Computed values

Compound	Case	Theory	Remark	Result
bare (100) face of TiN	reaction Mn(iPr-amd)2 → Mn(iPr-amd)* + iPr-amd* (Mn(iPr-amd)2 = bis(N,N'-diisopropylacetamidinato)manganese), A = 1.78 nm² per cell	RPBE//r2SCAN+rVV10	not checked against measurements	reaction energy before product desorption, relative to the separated reactants 0.65 eV
clean (110) facet of W	reaction HfCp2Me2 → Hf(C5H5)2Me* + Me* (HfCp2Me2 = bis(cyclopentadienyl)dimethylhafnium) at a full inhibitor layer of aniline (bound by aniline → C6H6N* + ½ H2; 2.7 per nm²), A = 1.48 nm² per cell	optB88-vdW//r2SCAN+rVV10	not checked against measurements; from a constrained structure, not a true saddle; its electronic state is in doubt	TS energy relative to separated reactants 2.34 eV; reaction barrier from the adsorbed state 3.30 eV
a-HfO$_{2}$ (6.7 OH/nm²)	reaction [C2H5O]* + Hf(NEtMe)4 → NEtMe* + [C2H5O]Hf(NEtMe)3 (Hf(NEtMe)4 = tetrakis(ethylmethylamido)hafnium) at a full inhibitor layer of ethanol (bound by EtOH + OH* → C2H5O* + H2O; 5.9 per nm²), A = 1.19 nm² per cell	rev-vdW-DF2//r2SCAN+rVV10	not checked against measurements; crowded by its periodic images; from a constrained structure, not a true saddle; one patch of a glass that a learned potential made	reaction barrier from the adsorbed state 3.06 eV
clean (110) facet of Mo	reaction MoCl5 → MoCl4* + Cl* at a full inhibitor layer of FC6H4NH2 (bound by FC6H4NH2 → C6H5NF* + ½ H2; 2.6 per nm²), 1.54 nm² slab cell, gas phase at 10 Pa	transition-state theory on r2SCAN+rVV10	not checked against measurements; from a constrained structure, not a true saddle; other bonds change too; the adsorbed precursor is ionized, so this holds only at about one per cell; the inhibitors move aside, over an unknown barrier; with estimated vibrations	log10 of the net rate per site in s⁻¹ at 250 °C, for this reaction in the absence of competing ones 4.1; log10 of the net rate per site in s⁻¹ at 400 °C, for this reaction in the absence of competing ones 4.1; log10 of the net rate per site in s⁻¹ at 550 °C, for this reaction in the absence of competing ones 3.7
β-Si$_{3}$N$_{4}$(0001) with 6.0 Si-H/nm² and 6.0 NH/nm²	(cyclopentadienyl)tris(dimethylamido)hafnium adsorbed, 1.50 nm² slab cell, gas phase at 10 Pa	transition-state theory on rev-vdW-DF2//r2SCAN+rVV10	not checked against measurements	log10 of the equilibrium fractional coverage by the intact molecule at 250 °C, ignoring reactions -9.1
hydroxylated monoclinic ZrO2(-111), with 4.5 bridging OH per nm², carrying the product of Ru(dmbd)(CO)3 → Ru(dmbd)(CO)2* + CO	reaction Ru(dmbd)(CO)2* + H2 → RuH(CO)2(dmbd·H)*, 1.33 nm² slab cell, gas phase at 10 Pa	transition-state theory on ωB97M-V//r2SCAN+rVV10	not checked against measurements; an unconfirmed saddle; with estimated vibrations	lg(k/s⁻¹) for the reaction starting from the adsorbed state, 250 °C -1.2
clean (0001) facet of Co	reaction Hf(NMe2)4 → C8H23HfN4* + H* (by C-H scission; Hf(NMe2)4 = tetrakis(dimethylamido)hafnium) at a full inhibitor layer of butylphosphonic acid (bound by BuPO3H2 → PC4H10O3* + ½ H2; 5.4 per nm²), less one molecule per cell,, 1.47 nm² slab cell, gas phase at 10 Pa	transition-state theory on rev-vdW-DF2//r2SCAN+rVV10	not checked against measurements; from a constrained structure, not a true saddle; with estimated vibrations	lg(k/s⁻¹) for the reaction starting from the adsorbed state, 250 °C -33.0
a-SiO$_{2}$ (4.1 OH/nm²)	reaction O-H* + TiBr4 → O-TiBr3* + HBr at a full inhibitor layer of (dimethylamino)trimethylsilane (bound by SiMe3(NMe2) + H* → SiC3H9* + C2H7N; 2.8 per nm²), A = 1.45 nm² per cell	rev-vdW-DF2//r2SCAN+rVV10	not checked against measurements; one patch of a glass that a learned potential made; the slab has a lower form	TS energy relative to separated reactants 1.85 eV; reaction barrier from the adsorbed state 2.26 eV; shift of the transition-state energy by the inhibitor, inhibited less uninhibited surface, each at its best site 1.95 eV; reaction energy before product desorption, relative to the separated reactants 0.83 eV; reaction energy between isolated reactants and isolated products 1.09 eV
bare Ru(0001)	reaction Ru(acac)2(CO)2 → Ru(acac)2(CO)* + CO* (Ru(acac)2(CO)2 = bis(acetylacetonato)dicarbonylruthenium) at a full inhibitor layer of butanethiol (bound by BuSH → C4H9S* + ½ H2; 5.7 per nm²), 1.57 nm² cell, gas at 10 Pa	transition-state theory on r2SCAN+rVV10	not checked against measurements; a surface atom is drawn up, over an unknown barrier; from a constrained structure, not a true saddle; with estimated vibrations	Arrhenius activation energy of the surface reaction starting from the adsorbed state at 250 °C 5.62 eV; log10 A (s⁻¹), reaction from the adsorbed state, 250 °C 11.4; lg(k/s⁻¹) for the reaction starting from the adsorbed state, 250 °C -42.7; base-10 logarithm of the reactive sticking coefficient, 250 °C -56.6
bare Ir(111)	MoO2Cl2 adsorbed on a full inhibitor layer of (dimethylamino)trimethylsilane (bound by SiMe3(NMe2) → SiC5H14N* + ½ H2; 1.9 per nm²), 1.59 nm² cell	r2SCAN+rVV10	-	shortest O–Ir distance between the molecule and the surface (O in the molecule, Ir in the surface) 2.03 angstrom; z(Mo, precursor) − z(top heavy atom, undisturbed layer) -1.1 angstrom; net charge of the adsorbed molecule by Bader charge analysis -0.73 e
amorphous MoO$_{3}$ surface bearing 4.1 OH groups per square nanometer, a model of the native oxide on Mo metal	reaction Ru(EtCp)(dmpd) → RuC14H20* (in which its Ru-C bond parts; Ru(EtCp)(dmpd) = (2,4-dimethylpentadienyl)(ethylcyclopentadienyl)ruthenium), A = 1.46 nm² per cell	optB88-vdW//r2SCAN+rVV10	not checked against measurements; one patch of a glass that a learned potential made; the path was followed in a higher electronic state	reaction energy before product desorption, relative to the separated reactants -1.90 eV
clean (111) facet of Cu	reaction HfCl4 → HfCl3* + Cl* at a full inhibitor layer of isopropanol (bound by iPrOH → C3H7O* + ½ H2; 3.4 per nm²), A = 1.48 nm² per cell	r2SCAN+rVV10	not checked against measurements; includes a rearrangement of the surface; the inhibitors move aside, over an unknown barrier; the top may be a constrained point on the way into the layer	TS energy relative to separated reactants -0.23 eV; shift of the transition-state energy by the inhibitor, inhibited less uninhibited surface, each at its best site 0.88 eV